Computed values

crystal & space group & system & functional & electronic density of states near the Fermi level (within about 0.2 eV) [states/eV per atom] \\
\hline
Al1 Ta3 & - & (010)-oriented film, thickness t ≈ 10 Å (ordered-cell indices), In substitution at the outermost Al sites & DFT-PBEsol & 0.950 \\
BaMgPtGe2 & I-4m2 & - & hybrid DFT (HSE06) & 0.325 \\
(101)-oriented In2 Rh2 Sn1 surface & P4/mbm, #127 & 11.4 Å thick & r2SCAN+SOC & 0.481 \\
(100)-oriented Ni3 W1 surface & I4/mmm, #139 & 8.9 Å thick & DFT (r2SCAN) & 0.778 \\